DFT results

Q: What does r2SCAN give for an AuCu3-type In3U(100) slab (UIn-terminated, with 2 In beneath)?
A: The workfunction is 3.2 eV.

Task: estimate the r2SCAN result for an AsCo6MgP3(011) slab (No. 38) (terminated by a half layer of AsP, with Co beneath).
Answer: workfunction 4.5 eV

Q: What does r2SCAN give for a Co2Ga3(10-10) slab (No. 164) (Ga-terminated, with CoGa beneath)?
A: The workfunction is 4.3 eV.

Q: What does r2SCAN give for the (001) surface of Ni2Pd5 (I4/mmm) (ending in Pd over Pd, Pd and Ni)?
A: The workfunction is 5.1 eV.

Q: What does r2SCAN give for the (001) surface of SrAg2Sn2 (I4/mmm) (ending in Sr over Sn)?
A: The workfunction is 2.5 eV.

Task: estimate the r2SCAN result for a GaNiTi(11-20) slab (No. 189) (terminated by 2 Ti, with Ga beneath).
Answer: workfunction 4.1 eV

Q: What does r2SCAN give for an Ag2Ba6N(010) slab (No. 14) (Ba-terminated, with Ba beneath)?
A: The workfunction is 2.5 eV.

In experiments on Si (Fd-3m), the work function is 4.95 eV (photoelectric).
Q: What does r2SCAN give for the (011) surface plane of open-framework Si (Si24) (Si-terminated, with Si and Si beneath)?
A: The workfunction is 4.8 eV.

Q: What does r2SCAN give for a Mo2Nb2W3(0001) slab (No. 166) (Nb-terminated, with W beneath)?
A: The workfunction is 3.4 eV.

Q: What does r2SCAN give for a NbS4Sn2Ta(0001) slab (No. 187) (S-terminated, with Ta beneath)?
A: The workfunction is 5.9 eV.

Task: estimate the r2SCAN result for a Ni2Sc3Zn3(10-10) slab (No. 189) (Zn-terminated, with Ni beneath).
Answer: workfunction 4.1 eV

Task: estimate the r²SCAN+rVV10 result for the (131) surface of La6P5F (C2/m) (ending in La6P5F over La6P5F).
Answer: workfunction 2.8 eV

Task: estimate the r²SCAN+rVV10 result for a SbSe6Te2(10-1) slab (No. 12) (Se-terminated, with Se, Te, Se and Sb beneath).
Answer: workfunction 5.6 eV

Task: estimate the r2SCAN result for an Al3Ba3Ga2(10-10) slab (No. 194) (terminated by 2 Ba, with 2 Al beneath).
Answer: workfunction 2.2 eV

Task: estimate the r2SCAN result for the (110) surface of Ce3Tl5 (Cmcm) (ending in half a plane of Tl over Ce).
Answer: workfunction 3.6 eV

Q: What does r2SCAN give for a CoP3 skutterudite(110) slab (P-terminated, with 2 P beneath)?
A: The workfunction is 5.1 eV.

Task: estimate the r2SCAN result for a B6Mg2Mo(0001) slab (No. 191) (terminated by 6 B, with Mg2Mo beneath).
Answer: workfunction 6.5 eV

Task: estimate the r2SCAN result for a Ge7Si25(001) slab (No. 1) (Ge3Si-terminated, with 4 Si beneath).
Answer: workfunction 4.8 eV

Task: estimate the r2SCAN result for a Mg2NbRh3(10-12) slab (No. 164) (Mg2NbRh3-terminated, with Mg2NbRh3 beneath).
Answer: workfunction 4.5 eV

Q: What does r2SCAN give for an Al2C2NbTi3(10-11) slab (No. 156) (terminated by a half layer of C, with Al, Ti and Nb beneath)?
A: The workfunction is 4.4 eV.

Q: What does r2SCAN give for an Al4Fe5Si(100) slab (No. 123) (Al4Si-terminated, with 5 Fe beneath)?
A: The workfunction is 3.5 eV.

Task: estimate the r2SCAN result for the (101) surface of AgCuHgSnS4 (I-4) (ending in Hg over S).
Answer: workfunction 5.2 eV

Task: estimate the r2SCAN result for a C4RuSc3(20-1) slab (No. 12) (terminated by a half layer of Sc, with 2 C, Sc and Ru beneath).
Answer: workfunction 3.7 eV

Task: estimate the r²SCAN+rVV10 result for an AuN4Sr8(0001) slab (No. 166) (terminated by a half layer of Au, with 4 Sr beneath).
Answer: workfunction 3.3 eV